When MgRu2ZnGa2 (P-3m1) is calculated with r2SCAN, the ρ × λ parallel to the c axis is 32.41 10⁻¹⁶ Ω m².

When Zr8Pt2AgAu (I4/mmm) (-1.6% (100) biaxial strain) is calculated with MACE-MPA-0 (machine-learned potential) (remark: without LO-TO splitting), the ω_max(Γ) is 219 cm-1.

When MoFe3Si2 (P4/mmm) (ε_[001] = +1.6%, uniaxial) is calculated with r2SCAN, the average lateral strain is -0.459 %.

We ran r2SCAN on Co4Ni4AsP3 (I4mm) (at 5 GPa) and found that its atomic volume is 11 Å^3/atom.